Calculated properties

## hexagonal La₂O₃, hydrogen in an interstitial position, charge state +1, Cs symmetry
HSE06 at r2SCAN's lattice results
remark: the structure may be metastable in r2SCAN
bond length H-O (at the defect): 0.968 Å
distance H···O (to the nearest acceptor that the defect's H faces): 2.001 Å

## SiO₂ on Si₀.₇₅Ge₀.₂₅(110) biaxially strained to the Si lattice constant, O atom (bonded to 2 Si at 1.61 to 1.62 Å with an angle of 153°; 2.5 Å from the defect's centre; 4.9 Å into the amorphous SiO2 from the interface) at an O vacancy (charge 0; 5.5 Å into the amorphous SiO2 from the interface) in a stack
HSE06 ΔSCF results
remark: atoms' shifts narrowly missed their lab check; one small model of the interface
core-level O 1s binding-energy shift (relative to the mean line inside the amorphous SiO2 without the defect): -0.10 eV

## a shorted capacitor of tetragonal (P4mm) PbZr0.5Ti0.5O3 (001) between NiO2-ended LaNiO3(001) electrodes, 17 cation planes thick, ending in PbO, ordered alloy, cubic perovskite LaNiO3 strained to fit the film, abrupt single-domain model, planes counted from the interface that the polarization points away from
r2SCAN+rVV10 results
remark: not checked against measurements; the electrode is strained by up to 5.1%
out-of-plane polar cation-anion offset in cation plane 7: 0.41 Å
out-of-plane polar cation-anion offset in cation plane 8: 0.31 Å
out-of-plane polar cation-anion offset in cation plane 9: 0.41 Å
out-of-plane polar cation-anion offset in cation plane 10: 0.31 Å
out-of-plane polar cation-anion offset in cation plane 11: 0.41 Å
out-of-plane polar cation-anion offset in cation plane 12: 0.31 Å

## AlMe2(OiPr) adsorbed on amorphous SiO2 with 4.1 OH per nm², non-dissociative adsorption, θ = 0.69 nm⁻²
r2SCAN+rVV10 results
remark: one small patch, and a learned potential made the glass; the surface is metastable, as it has a lower form; at best metastable, as a reacted form is lower in r2SCAN+rVV10
deformation energy of the surface: 2.90 eV
deformation energy of the adsorbate: 1.19 eV
interaction energy of the deformed adsorbate and surface: -5.97 eV
nonlocal dispersion term of the adsorption energy: -0.45 eV

## bixbyite In₂O₃ in Ia3̄, chromium replacing indium, at the In site with 6 O neighbors (average distance 2.19 Å), spin moment 2 μB in the +1 charge state and 3 μB in the 0 charge state, with the 0 charge state in a metastable structure
HISS + one-dimensional multiphonon theory with HSE06 coupling results
remark: the host also self-traps holes; such values missed their lab check badly, and real capture can be far faster
direct multiphonon capture cross-section at 300 K (hole capture at charge 0): 8.9e-16 cm²

## non-crystalline In–Ga–Zn oxide with [In]:[Ga]:[Zn] = 2:1:2, Ga atom (bonded to 5 O; 2.75 Å from the defect) at an O vacancy holding one H (charge -1; as H on metal; the missing O was bonded to 1 In, 1 Ga and 2 Zn; nearest metals Ga at 1.5 Å, In at 1.9 Å, Zn at 2.2 Å, In at 3.0 Å and In at 3.6 Å)
HSE06 on r2SCAN geometries results
remark: such values missed their lab check; a learned potential made the glass; metals trap two of the electrons, and in HSE06 such forms are almost never as stable as charge +1
quadrupole coupling C_Q of ⁷¹Ga: 24.2 MHz

## Ni₂Al₃ in P3̄m1, titanium replacing aluminum, Wyckoff position 1a of Al
PBEsol + defect scattering theory results
remark: not checked against measurements
residual resistivity in the dilute limit (averaged over directions): 15.1 μΩ cm per at.%

## a-HfO₂ (6.7 OH/nm²), reaction O-H* + HfCpCl3 → O-HfCl3* + CpH (HfCpCl3 = trichloro(cyclopentadienyl)hafnium) at a full inhibitor layer of (dimethylamino)trimethylsilane (bound by SiMe3(NMe2) + H* → SiC3H9* + C2H7N; 2.5 per nm²), less one molecule per cell,, in-plane cell area 1.19 nm²
ωB97M-V//r2SCAN+rVV10 results
remark: not checked against measurements; one patch of a glass that a learned potential made
transition-state energy (relative to the separated reactants): -0.01 eV
activation barrier (from the adsorbed state): 1.53 eV
shift of the transition-state energy by the inhibitor (inhibited less uninhibited surface, each at its best site): 1.13 eV
reaction energy (from the separated reactants to the adsorbed products): -0.58 eV
reaction energy (from the separated reactants to the separated products): -0.36 eV

## strained Si₀.₇₅Ge₀.₂₅(001)-(2×1):H, lattice-matched in plane to Si (−1.0%), with the reaction site excluded from the H coverage, reaction Ge2H6(g) → GeH3* + GeH3* (dissociative adsorption; GeH3 goes to the Ge atom and GeH3 to the Si atom) at the two atoms of one dimer (bare Si and bare Ge), in-plane supercell area 2.36 nm²
transition-state theory on RPBE//r2SCAN+rVV10 results
remark: r2SCAN+rVV10 missed its lab check on barriers; one random arrangement of the alloy
log10 of the rate of crossing the barrier in s⁻¹ (from the gas at 1 Torr, per free site, 400 °C): -4.7
log10 of the rate of crossing the barrier in s⁻¹ (from the gas at 1 Torr, per free site, 600 °C): -3.2
log10 of the rate of crossing the barrier in s⁻¹ (from the gas at 1 Torr, per free site, 800 °C): -2.2
log10 of the rate of crossing the barrier in s⁻¹ (from the gas at 1 Torr, per free site, 1000 °C): -1.5

## MgCp2 adsorbed on Si(100)-(2×1), with one OH and one H on each dimer, and every OH on the same side of the row, non-dissociative adsorption, θ = 0.85 nm⁻²
r2SCAN+rVV10 results
remark: not checked against measurements
adsorption energy (negative if bound): -0.69 eV

## amorphous MoO₃ surface bearing 4.1 OH groups per square nanometer, a model of the native oxide on Mo metal, reaction C6H6N* + H2O → aniline + OH* at a full inhibitor layer of aniline (bound by aniline + OH* → C6H6N* + H2O; 2.7 per nm²), in-plane cell area 1.46 nm²
HSE06-D3(BJ)//r2SCAN+rVV10 results
remark: r2SCAN+rVV10 missed its lab check on layers' densities and losses; one patch of a glass that a learned potential made
reaction energy (from the separated reactants to the separated products): 0.27 eV

## N_O in low-density a-InGaZnO₄ (4.75 g/cm³), 3-fold O site, pre-defect bonds to In of 2.11/2.14/2.26 Å
DFT-HSE06 results
remark: a learned potential made the glass; not checked against measurements, and a related check on crystals missed; one site in one model
reaction energy of filling the O vacancy (negative if favourable) (from ½N2, charge 0 when empty and -1 when filled, Fermi level at the conduction band minimum): 0.93 eV
reaction energy of filling the O vacancy (negative if favourable) (from ½N2, charge +2 when empty and -1 when filled, Fermi level at the conduction band minimum): -0.11 eV

## ferroelectric LiNbO3 in R3c, B on O's site
DFT-HSE06 results
remark: the host's gap is unsure
transition level above valence band (+3/+2): 4.40 eV
transition level below conduction band (+3/+2): 0.83 eV
transition level above valence band (+2/-1): 4.48 eV
transition level below conduction band (+2/-1): 0.75 eV
transition level above valence band (-1/-3): 4.75 eV
transition level below conduction band (-1/-3): 0.48 eV

## beta-Si₃N₄, nitrogen monovacancy neighboring oxygen replacing nitrogen, charge -1, spin 1/2, on the N site with 3 Si at a mean 1.73 Å and the N site with 3 Si at a mean 1.74 Å, about Cs symmetry, nucleus: Si with 2 N at 1.90 to 1.91 Å and 2 Si at 2.33 Å, with the most spin
DFT-HSE06 results
remark: the isotropic part lacks core polarization
isotropic ²⁹Si hyperfine coupling a: -252 MHz
axial ²⁹Si hyperfine coupling b (A∥ = a + 2b): -70.1 MHz

## adsorbed CH₂C(O)CHC(CH₂)O on Mo(111)
rev-vdW-DF2 results
remark: this method missed its lab check
formation energy (against CH4(g), H2O(g) and H2(g)): 2.66 eV

## Si(OH)(OtBu)3 adsorbed on bare Cu(111), non-dissociative adsorption, θ = 0.67 nm⁻²
r2SCAN+rVV10 results
net Bader charge on the adsorbate: -0.05 e
work function change on adsorption: -1.03 eV